At the transition-state theory on rev-vdW-DF2//r²SCAN+rVV10 (no better than guessing on published processes) level, the initial uptake of tricarbonyl(trimethylenemethane)ruthenium after the inhibitor trimethoxy(propyl)silane (100 Pa; a layer with a one-molecule gap in each cell wherever it stays) on clean TiN(100) vs. amorphous Si3N4 (4.3 NH2/nm², 4.3 NH/nm²) (precursor partial pressure 10 Pa) (remark: this method missed its lab check on sticking probabilities; first steps on ideal surfaces, not a film's selectivity; one patch of a glass that a learned potential made; the limits are for a further step that takes 1 s or no time; the slab has a lower form; this approach missed its lab check on selectivity) shows a lower limit of the base-10 logarithm of the rate of uptake on TiN(100) relative to that on Si3N4 at 150 °C of 3.8, a lower limit of the base-10 logarithm of the rate of uptake on TiN(100) relative to that on Si3N4 at 250 °C of 0.6, a lower limit of the base-10 logarithm of the rate of uptake on TiN(100) relative to that on Si3N4 at 350 °C of -1.6, a log10 of the TiN(100)/Si3N4 uptake rate ratio, upper limit, at 150 °C of 13.7, a log10 of the TiN(100)/Si3N4 uptake rate ratio, upper limit, at 250 °C of 12.0 and a log10 of the TiN(100)/Si3N4 uptake rate ratio, upper limit, at 350 °C of 9.7.